Ga₆P₂BiSb₃ [P3m1, no. 156] by r²SCAN+D3(BJ) → cell volume per atom 26.0 Å3/atom
Au12Zn3Cu [Im-3m] by GGA-PBEsol → cell volume per atom 16.3 Å3/atom